Calculated properties

YAuZnAl2 (No. 107) was studied in LDA, where its E_f equals -0.63 eV per atom.
Sn2Si7C (No. 160) was studied in r2SCAN, where its E_f equals 0.23 eV per atom.